PET-OMat-S (machine-learned potential) run on BaFeNiP2 (space group C2), neutral Ni vacancy, 30-atom cell, from the pure elements finished: defect formation enthalpy ΔHf = 1.61 eV
MACE-MPA-0 (machine-learned potential) run on W2MoSiC4 (space group P3m1), neutral C vacancy (next to 1 Mo and 3 Si), 32-atom cell, from the pure elements finished: defect formation enthalpy ΔHf = 1.25 eV